dissociation of adsorbed SiC into C* and Si* on Ir(111) / harmonic transition-state theory on RPBE//rev-vdW-DF2 / log10 of the forward rate constant in s⁻¹ at 200 °C 10.0 / log10 of the forward rate constant in s⁻¹ at 300 °C 10.4 / log10 of the forward rate constant in s⁻¹ at 400 °C 10.7 / log10 of the reverse rate constant in s⁻¹ at 300 °C, per site at unit coverages 6.6
scission of surface-bound Mo(CO)(NO) into surface-bound Mo(CO) and NO on Mo(110) / harmonic transition-state theory on optB88-vdW//rev-vdW-DF2 (remark: the same calculation in rev-vdW-DF2 missed its lab check on barriers; the saddle has no imaginary mode on a rigid slab; an earlier saddle may be higher) / log10 of the forward rate constant in s⁻¹ at 200 °C 4.8 / log10 of the forward rate constant in s⁻¹ at 300 °C 6.2 / log10 of the forward rate constant in s⁻¹ at 400 °C 7.1 / log10 of the reverse rate constant in s⁻¹ at 300 °C, per site at unit coverages 10.0
decomposition of surface-bound CHCHC to surface-bound CCHC and hydrogen adatom on Rh(211) / harmonic transition-state theory on r2SCAN+rVV10//rev-vdW-DF2 (remark: the same calculation in rev-vdW-DF2 missed its lab check on barriers; the slab's lower magnetic state isn't used) / log10 of the forward rate constant in s⁻¹ at 200 °C 4.5 / log10 of the forward rate constant in s⁻¹ at 300 °C 6.1 / log10 of the forward rate constant in s⁻¹ at 400 °C 7.2 / log10 of the reverse rate constant in s⁻¹ at 300 °C, per site at unit coverages 7.3
RuOF(ads) → RuO(ads) + F(ads) on Ru(0001) at a B precoverage of 23.6 nm⁻², in-plane cell area 1.02 nm² / harmonic transition-state theory on rev-vdW-DF2 (remark: this method missed its lab check on clean surfaces' barriers; a pose with a barely broken bond is lower; an adsorbed state may be short-lived; the layer has a lower arrangement that the search missed; the surface itself rearranges; the search may have missed a lower arrangement of the layer; only an estimate, as no saddle converged) / log10 of the forward rate constant in s⁻¹ at 200 °C 12.0 / log10 of the forward rate constant in s⁻¹ at 300 °C 12.1 / log10 of the forward rate constant in s⁻¹ at 400 °C 12.2